| crystal | method | remark | density ρ [g/cm^3] |
|---|---|---|---|
| amorphous Si71La19Sr10 oxide | r²SCAN+rVV10 | a learned potential made the glass | 3.43 |